Within PBE, Ni3ZnPt2 in C2/m (remark: doubtful: the cell and its end members may not have kept one structure) is found to have a mixing energy relative to NiZn and NiPt in the P4/mmm structure of -30.25 meV atom⁻¹.